DFT results

PBE0-D3(BJ)//ωB97X-D3(BJ) run on pre-reaction complex of the gas-phase oxidative addition Ru(CO)3 + CH3OH → RuH(CH3O)(CO)3, singlet state (remark: not checked against measurements) finished: enthalpy at 298 K relative to the separated reactants = -105.4 kJ/mol
DFT-r2SCAN run on wurtzite GaN with 8.33% B on the cation sublattice, film orientation (0001), -1% biaxial strain, Ga44B4N48 simulation cell, one quasi-random structure (remark: not checked against measurements) finished: lattice constant a = 3.100 Å, lattice constant c = 5.128 Å
r²SCAN+rVV10 run on BuSH adsorbed on Si0.5Ge0.5(100)-(2×1), with one H on each dimer atom, molecularly adsorbed at 0.82 per nm² (remark: one random arrangement of the alloy) finished: deformation energy of the surface = 0.01 eV, deformation energy of the adsorbate = 0.01 eV, interaction energy of the deformed adsorbate and surface = -0.42 eV, nonlocal dispersion term of the adsorption energy = -0.27 eV
r²SCAN + transition-state theory with r²SCAN vibrations run on Al5W (P6_322), Al–W vacancy pair (remark: this method missed its lab check on diffusion in compounds; a lower path may exist; uses lower magnetic states in which it wasn't relaxed) finished: log10 of the defect's own diffusion coefficient in cm²/s at 300 °C (in the basal plane) = -34.4
PBEsol on r²SCAN+rVV10 geometries run on 8-formula-unit anatase TiO2 cell containing 1 substitutional Be_Ti and 2 interstitial H_i, stress-free P1 structure, lowest-energy arrangement identified, parent anatase axes, a ≤ b (remark: this method missed its lab check) finished: optical permittivity along a = 6.37, optical permittivity along b = 5.87, optical permittivity along c = 5.58
r²SCAN+rVV10 run on CO2/AlN(10-10) adsorption system with a bare substrate, molecularly adsorbed at 1.08 per nm² (remark: not checked against measurements) finished: adsorption energy (negative if bound) = -2.75 eV
HISS run on β-trisilicon tetranitride, H_i–P_Si center, total magnetic moment 1 μB for q = +1 and 0 μB for q = 0 (remark: it has rearranged away from the named sites; one charge is never the lowest (negative U); such values missed their lab check) finished: emission width at 0 K (electron capture at charge +1) = 0.69 eV
TASK run on near-interface O vacancy in Si2N2O/Si(001), 2.8 Å from interface 2 in a-Si2N2O, coordinated by 2 Si (remark: one site in one model; one charge is only metastable; the same calculation in HSE06 missed its lab check) finished: transition level above valence band of Si (+2/0) = -0.02 eV, transition level above valence band of Si (+1/0) = -0.57 eV
DFT-r2SCAN run on crystalline silicon (Fd-3m) with 9.2×10²⁰ cm⁻³ of bismuth impurities occupying 1.85% of the lattice sites, regularly spaced neutral dopants, constrained to the pristine r2SCAN cell, no SO coupling (remark: not checked against measurements) finished: Fermi level above the conduction band edge = 0.259 eV
PBE0-D3(BJ)//ωB97X-D3(BJ) run on DEA reaction of an isolated Bi(NH2) molecule yielding Bi⁻ and neutral NH2 (remark: not checked against measurements) finished: thermochemical threshold energy at 0 K = 0.92 eV
r²SCAN + Landauer transport run on Mo at the (10-11)[1-210] symmetric tilt grain boundary in hcp Ru, substituting for Ru, 7.6 solute atoms per nm² (remark: this method missed its lab check on pure metals' clean boundaries; may not be converged) finished: specific resistance added to the clean boundary's = 0.159 fΩ m², specific resistance = 0.444 fΩ m², mean electron reflection probability = 41.9 %, Landauer conductance per area = 0.9442 ×10¹⁵ S/m²
r²SCAN on r²SCAN+rVV10 geometries run on free-standing β-Ga2O3 (-201) slab (C2/m phase) with 6 cation layers, indexed on a 12.2 × 3.0 × 5.8 Å cell, 2×1 cell, with 1 × (O replaced by 2 F) on each face per 45 Å² cell (remark: not checked against measurements) finished: surface energy (mean of both faces, relative to the crystal and free HF and H2O at 0 K) = 0.40 J/m², energy relative to the bulk β (C2/m) phase and free HF and H2O at 0 K = 93.9 meV per cation, energy change from the bare film (per O replaced by 2 F, taking up HF and giving off H2O, negative if favorable) = -1.896 eV, magnitude of the difference between its faces' vacuum levels = 0.00 eV